First-principles data

| Formula | Symmetry | Method | Remark | Alloy formation enthalpy from the C2/m parent compounds GeO₂ and SiO₂ [meV per atom] |
|---|---|---|---|---|
| monoclinic Si₂GeO₆ | Cm, no. 8 | LDA | doubtful: it includes the strain energy of another functional's geometry | 22.73 |